Computed values

r²SCAN run on tetragonal Ga₂CuZr (No. 129) finished: electronic density of states near the Fermi level (within about 0.2 eV) = 0.321 states/eV per atom
rMS-RPBEl run on Au2NiIn (I4/mmm) finished: electronic density of states near the Fermi level (within about 0.2 eV) = 0.476 states/eV per atom, mean Fermi velocity ⟨vF⟩ = 7.831 10⁵ m/s
LDA run on PtCu3 (Pm-3m), -1.2% biaxial strain in the (001) plane finished: electronic density of states near the Fermi level (within about 0.2 eV) = 0.470 states/eV per atom
PBEsol+SOC run on tetragonal PtMn₂W (No. 123) finished: electronic density of states near the Fermi level (within about 0.2 eV) = 0.802 states/eV per atom, maximum local spin moment = 1.147 μ_B, largest magnitude of the atomic orbital moment μL = 0.018 μ_B
mBEEF run on WC-type HfS, +2.4% equibiaxial strain in (112̄0), other strain components zero finished: electronic density of states near the Fermi level (within about 0.2 eV) = 0.064 states/eV per atom, elastic strain energy = 21.30 meV atom⁻¹, avg. in-plane stress (+ = tension) = 8.325 GPa
r2SCAN-L run on orthorhombic GaRuZr (No. 74) finished: electronic density of states near the Fermi level (within about 0.2 eV) = 0.998 states/eV per atom
HSE run on orthorhombic BiCd₆Ba₂Sb (No. 38), in the Ba₂In₆BiSb lattice finished: electronic density of states near the Fermi level (within about 0.2 eV) = 0.220 states/eV per atom
r²SCAN run on NiGe2 (Pnnm) finished: electronic density of states near the Fermi level (within about 0.2 eV) = 0.349 states/eV per atom, directionally averaged bare plasma frequency = 5.545 eV, directionally averaged resistivity–mean free path product = 12.18 10⁻¹⁶ Ω m²
r²SCAN run on trigonal NbHf₂C₃ (No. 164), uniaxial strain ε = +0.8% along [0001] finished: electronic density of states near the Fermi level (within about 0.2 eV) = 0.247 states/eV per atom, elastic strain energy = 1.234 meV atom⁻¹, uniaxial stress (+ tensile, − compressive) = 3.875 GPa
GGA-PBEsol run on orthorhombic HfSc₂N (No. 71), -1.2% isotropic strain within the (001) plane finished: electronic density of states near the Fermi level (within about 0.2 eV) = 0.790 states/eV per atom, mean Fermi velocity ⟨vF⟩ = 2.932 10⁵ m/s, elastic strain energy = 4.552 meV atom⁻¹, avg. in-plane stress (+ = tension) = -3.581 GPa
GGA-PBEsol run on orthorhombic Nb₂Hf₂C₃N (No. 47) finished: electronic density of states near the Fermi level (within about 0.2 eV) = 0.241 states/eV per atom, Voigt–Reuss–Hill shear modulus = 199.4 GPa, E_VRH = 483.8 GPa, ν (Hill average) = 0.213, isotropic aggregate VP = 7.138 km s⁻¹, S-wave velocity of the polycrystalline material = 4.311 km s⁻¹
HSE run on alpha-Ti (P63/mmc), +1% uniaxial strain along [0001] finished: electronic density of states near the Fermi level (within about 0.2 eV) = 0.567 states/eV per atom, mean Fermi velocity ⟨vF⟩ = 4.172 10⁵ m/s, elastic strain energy = 1.146 meV atom⁻¹, uniaxial stress (+ tensile, − compressive) = 2.221 GPa
LAK run on trigonal Ir₂HfSc₂ (No. 164), uniaxial strain ε = +2.25% along [112̄0] finished: electronic density of states near the Fermi level (within about 0.2 eV) = 0.582 states/eV per atom
HSE run on Ba3Y (P-6m2) finished: electronic density of states near the Fermi level (within about 0.2 eV) = 1.520 states/eV per atom
r²SCAN run on VMoO2 (R-3m) finished: electronic density of states near the Fermi level (within about 0.2 eV) = 0.705 states/eV per atom, mean Fermi velocity ⟨vF⟩ = 3.420 10⁵ m/s
MS2 run on cubic Au₃Zn (No. 221) finished: electronic density of states near the Fermi level (within about 0.2 eV) = 0.321 states/eV per atom, mean Fermi velocity ⟨vF⟩ = 10.32 10⁵ m/s